DFT results

Task: estimate the DFT-r2SCAN result for a Ga atom (neighbours O at 1.84, 1.85, 1.90 and 1.91 Å; nearest metal Ga at 3.07 Å; 3.9 Å from the defect) at an O vacancy holding one H (charge 0; as H on metal; the missing O was bonded to 1 In and 2 Ga; nearest metals Ga at 1.8 Å, Ga at 2.2 Å, In at 2.2 Å, Ga at 2.9 Å and Ga at 3.3 Å) in amorphous In-Ga oxide (In:Ga = 1:5) (remark: not checked against measurements; a learned potential made the glass; it may ionize in a larger cell; this method's Ga and In couplings were 30 to 70% too small in two measured radicals; the isotropic part lacks core polarization; this form is never the stable one in HSE06).
Answer: ⁶⁹Ga isotropic hyperfine coupling constant 140 MHz, ⁶⁹Ga principal HFCC (smallest in magnitude) 130 MHz, intermediate-magnitude principal value of the ⁶⁹Ga hyperfine tensor 132 MHz and ⁶⁹Ga hyperfine coupling Azz (largest-magnitude principal value) 158 MHz